Computed values

compound, case, theory, remark, "Huang–Rhys factor on the q = +1 potential energy surface, starting from the q = 0 structure"
baddeleyite (ZrO2), "Ag-for-Zr substitution, net spin 0 μB at charge +1 and 1 μB at charge 0", r2SCAN, the same atoms are lower as another defect; the spin is unsure; one charge is never the lowest (negative U); one vibration describes it poorly; from an extrapolated curve; such values missed their lab check, 37